Computed values

Task: estimate the r2SCANh result for Ag12Al11AsSe12S12 (P1, #1).
Answer: formation energy per atom -0.79 eV/atom